Calculated properties

Sc4MgZn5 (space group P4/mmm) / r²SCAN / real part of the dielectric function at 633 nm -3.0 / imaginary part of the relative permittivity at 633 nm 19
K₂CuTaS₄ (space group Fddd, #70) / r²SCAN / r²SCAN bandgap excluding SOC 2.59 eV
Mn₄Co₃Ni (space group I4/mmm, #139) / r²SCAN / magnetization 2.13 T / Fermi-level spin polarization 87 %
CuGe₃P₄ (space group Pmn2₁, #31) / r²SCAN / mean atoms-in-molecules (AIM) basin volume for Cu 14.3 Å³ / mean atoms-in-molecules (AIM) basin volume for Ge 17.0 Å³ / mean atoms-in-molecules (AIM) basin volume for P 22.6 Å³
Y₃Al₄Ge₂ (space group C2/m, #12) / r²SCAN / absorption cross section per unit volume of a small sphere in water from 400 to 700 nm 14 μm²/μm³ / absorption cross section per unit volume of a small sphere in water from 700 to 1350 nm 4.0 μm²/μm³
Zr₅TiIn₆ (space group Immm, #71) / r²SCAN / V_zz(Ti) 2.68 ×10²¹ V/m² / Ti quadrupolar asymmetry parameter η_Q 0.37 / magnitude of the Ti quadrupole coupling constant 16.0 MHz / max. NQR freq. (Ti) 3.39 MHz
La3RhSi3 (space group C2/m) / r²SCAN / ΔE_f -0.86 eV/atom
C17H19ClN2S (space group Pc) / r²SCAN + spin-orbit coupling / energy separation of the spin-split valence bands 1 meV / conduction-electron spin splitting 0.00 meV
Ba2IrNSe (space group P4/mmm) / r²SCAN+rVV10 / unscreened Drude plasma frequency ħω_p 3.86 eV / minimum unscreened plasma energy over polarizations 0.38 eV / energy of the lowest plasmon mode 2.59 eV / onset of interband transitions 1.78 eV / transparency bandwidth above the plasmon resonance 0.00 eV / solar absorptance of an opaque sample 57 %
platinum monogermanide (PtGe) (space group C2/m, #12) / r²SCAN / Fermi-level DOS projected onto Pt 5d orbitals (per eV per Pt atom) 0.17 / Fermi-level DOS projected onto Ge 4s orbitals (per eV per Ge atom) 0.087 / Fermi-level DOS projected onto Ge 4p orbitals (per eV per Ge atom) 0.23
La₅Al₂As (space group I4/mcm, #140) / r²SCAN / magnetization M 0.03 Bohr magnetons per atom
TiCo₂Au (space group P4/mmm, #123) / r²SCAN / real part of the dielectric function at 633 nm 5.2 / imaginary part of the relative permittivity at 633 nm 52
Cd3Al2Si3O12 (space group Ia-3d) / r²SCAN / mean atoms-in-molecules (AIM) basin volume for Cd 13.1 Å³ / mean atoms-in-molecules (AIM) basin volume for Al 3.2 Å³ / mean atoms-in-molecules (AIM) basin volume for Si 2.9 Å³ / mean atoms-in-molecules (AIM) basin volume for O 12.7 Å³
NpNiSi₃ (space group I4mm, #107) / r²SCAN / number of 6d electrons per neptunium atom in filled states 2.7 / Np 6d-band center vs. E_F (occupied states) -4.19 eV / number of 5f electrons per neptunium atom in filled states 4.2 / Np 5f-band center vs. E_F (occupied states) -1.09 eV / number of 3d electrons per nickel atom in filled states 8.9 / Ni 3d-band center vs. E_F (occupied states) -3.16 eV
YZrSi (space group P4/nmm) / r²SCAN / CIELAB lightness 75 / CIE a* -4 / CIELAB b* 1 / C* 4
AlCrTiO6 (space group P42nm) / r²SCAN+U / ΔE_f -2.64 eV/atom